Crystal & Symmetry & System & Functional & Remark & Isotropic hyperfine coupling constant of ¹⁷⁷Hf [MHz] & Dipolar ¹⁷⁷Hf hyperfine coupling constant T (A∥ = a$_{iso}$ + 2T) [MHz] \\
\hline
HfO2 & Pca21 & Lu on Hf's site, charge 0, spin 1/2, about C1 symmetry, nucleus: Hf with 7 O at 2.09 to 2.22 Å, 2.12 Å from the atom with the most spin & HSE & a lower, rearranged state exists; the defect's images may have set the spin's place; the electron may be partly the host's own; the isotropic part lacks core polarization & -15.2 & -0.48 \\